Computed values

1. c-silicon, B substitutional adjacent to Mn in an interstitial position (B_{Si}–Mn_{i}), in its lowest form at each charge: HSE E(1+/0) - E_VBM 0.77 eV, linear pressure coefficient of ε(+1/0) − E_VBM -23 meV/GPa, pressure coefficient of the (+1/0) transition level relative to the conduction band, as depth below the CBM 5 meV/GPa
2. gaseous AlBr2I, name: dibromoiodoaluminium: B2GP-PLYP-D3(BJ)//ωB97X-D3(BJ) (remark: not checked against measurements) vertical first electron affinity 0.29 eV, adiabatic electron affinity (EA_a) 1.57 eV, anion vertical detachment energy 2.64 eV
3. gaseous 1-C6H12⁺, doublet, cation of: 1-hexene: ωB97X-D3(BJ) lowest net charge of one CH2 group from Hirshfeld population analysis 0.06 e, maximum Hirshfeld group charge q_max(CH2) 0.36 e, stockholder (Hirshfeld) charge on the CH group 0.25 e, stockholder (Hirshfeld) charge on the CH3 group 0.08 e, minimum Hirshfeld spin population on a single CH2 group 0.03, highest Hirshfeld spin population among the CH2 groups 0.54
4. amorphous 3:1:2 indium-gallium-zinc oxide, Zn atom (bonded to 4 O; 3.81 Å from the defect) at an O vacancy (charge 0; the missing O was bonded to 1 In, 2 Ga and 1 Zn; nearest metals In at 1.7 Å, Ga at 2.0 Å, Zn at 2.1 Å, Ga at 2.2 Å and In at 3.7 Å): HSE06 on r2SCAN geometries (remark: such values missed their lab check; a learned potential made the glass; it may ionize in a larger cell) ⁶⁷Zn quadrupolar coupling constant C_Q 11.2 MHz
5. amorphous In-Ga-Zn oxide (In:Ga:Zn = 3:2:1), In atom (neighbours O at 2.14, 2.16, 2.16, 2.18 and 2.24 Å; nearest metal Ga at 3.12 Å; 2.05 Å from the defect) at an O vacancy (charge +2; the missing O was bonded to 2 In and 1 Ga; nearest metals In at 2.0 Å, In at 2.4 Å, Ga at 2.6 Å, Ga at 3.0 Å and Ga at 3.4 Å): LAK ΔSCF on r2SCAN geometries (remark: not checked against measurements; a learned potential made the glass; without the cell's charged background, about 0.2 eV higher per unit of positive charge) In 3d BE shift vs. mean In BE of the defect-free film 0.41 eV
6. initially clean bixbyite In2O3(111) after adsorption of 0.6 HCl/nm², 1.78 nm² cell: r2SCAN+rVV10 average Bader charge, before surface modification, on surface O atoms that receive 1 added H -1.24 e, ⟨q_Bader⟩ after modification, surface O coordinated by 1 added H -1.26 e, pre-modification average O–In back-bond distance (bonds that remain unbroken) at surface O sites that bind 1 added H 2.138 angstrom, avg. O-In back bond length, modified surface, intact bonds, surface O with 1 added H 2.301 angstrom
7. the gas-phase ligand exchange Cu(dmap)2 + BH3 → CuH(dmap) + BH2OCH(CH2N(CH3)2)(CH3), dmap: 1-dimethylamino-2-propoxide: PBE0-D3(BJ)//ωB97X-D3(BJ) (remark: not checked against measurements) transition-state enthalpy at 298 K (relative to the separated reactants, doublet path, step 1 of 2) -147.1 kJ/mol
8. aqueous [Pb(C6H4N3)(H2O)5]⁺ ion, roughly pentagonal pyramidal, singlet, ligand bound by 1 ring N; ligand, in any protonation state: benzotriazole: B3LYP-D4/C-PCM with no outer waters d(Pb–N_ring) 2.451 angstrom, length of the shortest Pb–OH₂ bond 2.591 angstrom, longest Pb–OH2 bond length 2.839 angstrom
9. LaNi2Si2 [#139], r2SCAN structure: r2SCAN + SOC ballistic-limit conductance per cross-sectional area, current crossing the (001) plane 0.622 ×10¹⁵ S/m², ballistic-limit conductance per cross-sectional area, current crossing the (100) plane 0.612 ×10¹⁵ S/m², ballistic-limit conductance per cross-sectional area, current crossing the (110) plane 0.586 ×10¹⁵ S/m², ballistic-limit conductance per cross-sectional area, current crossing the (101) plane 0.653 ×10¹⁵ S/m², ballistic-limit conductance per cross-sectional area, current crossing the (111) plane 0.617 ×10¹⁵ S/m²
10. amorphous indium-zinc oxide (1:5 In:Zn), Zn atom (bonded to 4 O; 3.20 Å from the defect) at an O vacancy holding one H (charge +1; as H on metal; the missing O was bonded to 4 Zn; nearest metals Zn at 1.9 Å, Zn at 2.0 Å, Zn at 2.0 Å, Zn at 2.8 Å and Zn at 3.1 Å): r²SCAN (remark: such values missed their lab check; a learned potential made the glass) ⁶⁷Zn quadrupolar coupling constant C_Q 16.7 MHz, η (EFG) 0.58
11. (Al,Ti):Hf0.5Zr0.5O2, tetragonal P42/nmc, 12.5% Al plus 6.25% Ti cation-site substitution with compensating vacancies on 3.12% of O sites, stress-free, one quasi-random Hf13Zr13Al4Ti2O62 cell: GGA-PBEsol (remark: the same calculation in r2SCAN+rVV10 missed its lab check; a more distorted form of the stress-free polar phase is lower) relative energy (polar Pca2_1 phase = 0) -41.0 meV per formula unit
12. thermal ALD of Rh on Rh(111) from Rh(acac)(cod), then AlH3(N(CH3)3), doses: 10 Pa for 2 s then 100 Pa for 10 s, with 5 s purges, acac: acetylacetonate, cod: 1,5-cyclooctadiene: a mean-field microkinetic model on optB88-vdW//rev-vdW-DF2 (worse than guessing on published processes) (remark: this model missed its lab check; the model has no sink for the precursor's carbon, so any that stays limits growth; the cycles deposit an excess of the co-reactant's metal, with solid AlN favoured; the co-reactant alone keeps depositing its own metal) net Rh growth per cycle at 200 °C 0.00 atoms/nm², net Rh growth per cycle at 300 °C 0.00 atoms/nm²
13. molybdenum (Mo) [#229], atomic hydrogen adsorbed on the (110) surface, unreconstructed, with the step along [1-11], on the vicinal (5 4 -1) surface with terraces 11.5 Å wide, one H per 8.1 Å of step, with H at the step, bonded to 2 Mo of the step's edge and 1 Mo of the step's foot: GGA-PBEsol (remark: converged only to about 0.04 eV) work-function shift Δφ with respect to the clean surface 0.01 eV
14. adsorbed SiF2CH3 on Co/Si-terminated CoSi(100): rev-vdW-DF2 (remark: this method missed its lab check) ΔE_form (ref. CH4(g), SiH4(g), HF(g), H2(g)) -3.35 eV
15. adsorbed CH3NC(CH3)NCH2 on Al/Sc-terminated Al3Sc(111): detailed balance with unit sticking on r2SCAN+rVV10//rev-vdW-DF2 (remark: the same calculation in rev-vdW-DF2 missed its lab check on binding energies) log₁₀ of the desorption rate coefficient in s⁻¹ at 200 °C -15.9, log₁₀ of the desorption rate coefficient in s⁻¹ at 300 °C -9.9, log₁₀ of the desorption rate coefficient in s⁻¹ at 400 °C -5.7
16. co-substituted orthorhombic HfO2 (space group Pbcn, No. 60) with 6.25% Ta occupancy of the cation sites and 3.12% N occupancy of the anion sites, stress-free, one quasi-random Hf30Ta2O62N2 cell: r2SCAN+rVV10 (remark: not checked against measurements) shortest pseudocubic lattice parameter 4.893 angstrom, middle pseudocubic lattice parameter 5.194 angstrom, long-axis lattice parameter of the pseudocubic cell 5.714 angstrom
17. methyl-functionalized amorphous SiO2 (model of SiOCH) with 2.8 Si-CH3/nm² and 1.4 OH/nm², reaction O-H* + Ru(EtCp)(dmpd) → O-Ru(dmpd)* + EtCpH (Ru(EtCp)(dmpd) = (2,4-dimethylpentadienyl)(ethylcyclopentadienyl)ruthenium), 1.45 nm² cell: r2SCAN+rVV10 (remark: one patch of a glass that a learned potential made; the slab may have a lower form) product-state length of the newly formed Ru–O bond 1.96 angstrom
18. 6-atom copper cluster on the (0001) surface of titanium, lowest form found, unreacted with the surface: GGA-PBEsol (remark: the same calculation in r2SCAN+rVV10 missed its lab check; a larger cell may hold a lower, longer shape; the program warned about an electronic state; the slab's magnetism may be an artefact) energy required to detach a single atom from the cluster onto the bare surface as an isolated adatom 0.28 eV
19. S substituting for Ir at the metastable form of the coincidence interface of IrAl(110) with O-terminated α-quartz SiO2(0001), one solute atom per 1.27 nm², matched at 10:6 surface cells, rotated by 0°, SiO2 strained by 1.4% and -0.6%: RPBE (remark: not checked against measurements; an idealized interface, with no sites tried inside the SiO2; the partner has distorted; the clean interface may be only metastable) E_seg at the most stable segregation site, relative to a substitutional site in bulk IrAl (negative if bound) -4.34 eV
20. perovskite polymorph of SrSnO3, (001) film at +2% biaxial strain, space group Pnma, pseudocubic axes a ≤ b: PBEsol on r2SCAN+rVV10 geometries (remark: not checked against measurements) average oxygen Born charge along a -2.30 e, mean oxygen dynamical effective charge along the b axis -2.30 e, site-averaged BEC of O along c -2.23 e
21. C6H6 adlayer on the Ru/Si-terminated RuSi(110) surface (CsCl structure), 0.97 nm² cell: r2SCAN+rVV10//rev-vdW-DF2 (remark: not checked against measurements) mean adsorption energy (per adsorbate, negative for favorable adsorption) at a surface density of 1.0 nm⁻² -0.82 eV, mean adsorption energy (per adsorbate, negative for favorable adsorption) at a surface density of 2.1 nm⁻² -0.69 eV
22. amorphous 1:1:4 indium-gallium-zinc oxide, Zn atom (bonded to 3 O and 1 H; to 4 O without the defect; 1.72 Å from the defect) at an O vacancy holding one H (charge -1; as H on metal; the missing O was bonded to 2 Ga and 1 Zn; nearest metals Ga at 1.8 Å, Zn at 1.9 Å, Ga at 2.7 Å, Ga at 3.1 Å and Ga at 3.4 Å): r²SCAN (remark: not checked against measurements; a learned potential made the glass; it may ionize in a larger cell; metals trap two of the electrons, and in HSE06 such forms are almost never as stable as charge +1; without the cell's charged background, about 0.2 eV higher per unit of positive charge; with the core hole its sign may differ) Zn 1s BE shift (initial state only) vs. mean Zn BE of the defect-free film 0.59 eV, Zn 1s binding energy shift in the initial-state approximation, relative to the same atom without the defect 0.52 eV
23. reaction MoCl5* + SiH3* → MoCl4* + SiH3Cl* on Si-terminated hexagonal MoSi2(10-11): rev-vdW-DF2 (remark: this method puts whole depositions too far uphill; the surface itself rearranges) ΔE of reaction with adsorbates at infinite separation 0.42 eV
24. IrAl [#221], freestanding 1.82 nm thick membrane with (111) surface orientation, made, 21 atomic layers, both faces Al-terminated, 300 K, current along [10-1]: PBEsol on rescaled r2SCAN geometries (remark: not checked against measurements) ballistic conductance per unit width for a Fermi level shift of -0.2 eV 11.5 G₀/nm, ballistic conductance per unit width for a Fermi level shift of -0.1 eV 9.81 G₀/nm, ballistic conductance per unit width for a Fermi level shift of +0.1 eV 7.68 G₀/nm, ballistic conductance per unit width for a Fermi level shift of +0.2 eV 6.74 G₀/nm
25. a regular O atom near the interface of amorphous Al2O3 on amorphous In3GaZn2O8, 3.9 Å into the amorphous In3GaZn2O8 from interface 1, total charge +1, reaction: O-H → H on another O, sought towards the channel's middle: HSE (remark: one path at one site in one model; may include a change elsewhere in the stack; more than one step, with one saddle converged; not checked against measurements) E_TS − E_IS 0.62 eV
26. V_O near the a-HfO2/a-In3GaZn2O8 interface, 1.7 Å into the amorphous In3GaZn2O8 from interface 1, at a site bonded to 1 Ga + 2 In + 1 Zn: HSE (remark: one site in one model; a metastable level; the glass itself may hold the carrier; a nearby site is lower; a lower state of another sort isn't counted; a lower structure may be missing; this method missed its lab check) Fermi level above the amorphous In3GaZn2O8 VBM at which charge states +2 and +1 have equal formation energy 2.24 eV, E_CBM(a-In3GaZn2O8) − ε(+2/+1) 0.02 eV, Fermi level above the amorphous HfO2 VBM at which charge states +2 and +1 have equal formation energy 2.59 eV, E_CBM(a-HfO2) − ε(+2/+1) 2.96 eV
27. gaseous MoCp2Cl, name: chlorobis(cyclopentadienyl)molybdenum: binary-encounter-Bethe (BEB) theory on Hartree-Fock orbitals with an ωB97M-V threshold (remark: not checked against measurements; its ionization threshold is unsure; Hartree-Fock's electronic state may differ from DFT's) electron-impact ionisation rate coefficient for Maxwellian electrons at kT = 2 eV 1.6e-15 m³/s, electron-impact ionisation rate coefficient for Maxwellian electrons at kT = 3 eV 9.3e-15 m³/s, electron-impact ionisation rate coefficient for Maxwellian electrons at kT = 5 eV 4.9e-14 m³/s, electron-impact ionisation rate coefficient for Maxwellian electrons at kT = 10 eV 2.2e-13 m³/s
28. silicon carbide (SiC) [#186], substitutional Bi on the Si site at the (6,2) double Shockley stacking fault on the (0001) plane, 4H polytype, Zhdanov numbers counted towards the Si face, charge +1: r2SCAN (VASP) (remark: not checked against measurements; uncertain by about 0.01 eV from the potential step across the fault) segregation energy (on the site nearest the fault plane, negative if bound, from the bulk's hexagonal site, from the side of the polar fault on which the guest's energy is lower) 0.137 eV, segregation energy (on the lowest site near the fault, negative if bound, from the bulk's hexagonal site, from the side of the polar fault on which the guest's energy is lower) 0.070 eV
29. amorphous indium-gallium oxide (3:1 In:Ga), In atom (neighbours O at 2.07, 2.13, 2.15, 2.21, 2.27 and 2.43 Å; nearest metal Ga at 2.94 Å; 4.46 Å from the defect) at an O vacancy holding one H (charge 0; as H on metal; the missing O was bonded to 2 In and 1 Ga; nearest metals In at 2.0 Å, In at 2.1 Å, In at 3.4 Å, In at 3.5 Å and In at 3.7 Å): LAK on r2SCAN geometries (remark: not checked against measurements; a learned potential made the glass; the isotropic part lacks core polarization; this form is never the stable one in HSE06) a_iso(¹¹⁵In) 34.4 MHz, smallest-magnitude eigenvalue of the In-115 hyperfine matrix 32.8 MHz, second-strongest principal hyperfine coupling to the indium-115 nucleus 33.2 MHz, principal value of A(¹¹⁵In) with the largest magnitude 37.3 MHz
30. gaseous MgBr: PBE0-D3(BJ) total dipole moment 3.36 D, HOMO level -5.75 eV, computed HOMO-LUMO energy gap 2.86 eV, ZPE 2.2 kJ/mol, absolute entropy at 298 K (standard state) 245 J/(mol K), harmonic IR peak position of the most intense band 363 cm⁻¹
31. amorphous InGaZnO4, O atom (bonded to 1 Ga and 2 Zn; 3.01 Å from the defect) at interstitial H (charge -1; as H on metal; nearest metals Ga at 1.7 Å, Zn at 1.7 Å, Ga at 3.0 Å, In at 3.3 Å and Ga at 3.4 Å): LAK on r2SCAN geometries (remark: such values missed their lab check; a learned potential made the glass; the structure isn't a minimum in HSE06; usually not the lowest form at this charge) ¹⁷O quadrupole coupling C_Q (eQV_zz/h) 4.68 MHz
32. otherwise clean Ge(001)-2×1, with one C atom as the first atom's partner in its dimer, reaction H* + H* → H2(g) (recombinative desorption) at neighbouring atoms of two dimers in one row (Ge-H and Ge-H), 2.56 nm² cell: transition-state theory on HSE06-D3(BJ)//r2SCAN+rVV10 (remark: r2SCAN+rVV10 missed its lab check on barriers; a spin crossing wasn't calculated) log10 of k in 1/s for the activated step at a temperature of 300 °C -1.3, log10 of k in 1/s for the activated step at a temperature of 400 °C 0.9, log10 of k in 1/s for the activated step at a temperature of 500 °C 2.6